Ba2SbTeSe5 in Cmc21, (001) surface, ending in half a plane of Se over Te / r2SCAN+rVV10 / work function Φ 4.9 eV
(1 0 1)-oriented In<sub>3</sub>Rh<sub>4</sub>Sc surface in I4/mmm, tetragonal, terminated by half a plane of Rh over In, Rh, In, Rh and Sc / r2SCAN / work function Φ 4.6 eV
(10-11)-oriented Cr<sub>3</sub>Cu<sub>2</sub>GeS<sub>8</sub> surface in R-3m, rhombohedral, terminated by Cr over Cu / r2SCAN / work function Φ 3.6 eV
(0 0 1)-oriented Zn<sub>3</sub>Cu<sub>2</sub>Sc<sub>2</sub> surface in C2/m, monoclinic, terminated by half a plane of Zn over Zn / r2SCAN / work function Φ 4.1 eV